With OFR2, we obtain for Pb_In in InSn in P-6m2 (1/18 substitution) (remark: doubtful) a density of states within about 0.4 eV of the Fermi energy of 0.498 states/eV per atom. With HSE06 hybrid DFT, we obtain for Pt_Ir in Hf2IrTa in P4/mmm (1/8 substitution) a density of states within about 0.4 eV of the Fermi energy of 0.626 states/eV per atom. Calculations on CoRh3Ti4 in P4/mmm with r2SCAN+rVV10 yield a density of states within about 0.4 eV of the Fermi energy of 0.951 states/eV per atom and a maximum spin magnetic moment on a single atom of 1.467 μB. Calculations on Ti3VN4 in Cmmm with HSE06 hybrid DFT yield a density of states within about 0.4 eV of the Fermi energy of 0.360 states/eV per atom. With AM05, we obtain for a neutral Ni vacancy in TiCo2NiSi5 in P3m1 (36-atom cell) a density of states within about 0.4 eV of the Fermi energy of 0.403 states/eV per atom. With rVV10, we obtain for Ga_Ta in alpha-CTa2 (dopant: Ga, 16.7%) a density of states within about 0.4 eV of the Fermi energy of 0.397 states/eV per atom. With r2SCAN meta-GGA, we obtain for In2Se4SnY in P2/m a density of states within about 0.4 eV of the Fermi energy of 0.302 states/eV per atom. With HSE06 hybrid DFT, we obtain for a neutral Al-on-Ti antisite in TiPtAl in P63/mmc (36-atom cell) a density of states within about 0.4 eV of the Fermi energy of 0.472 states/eV per atom.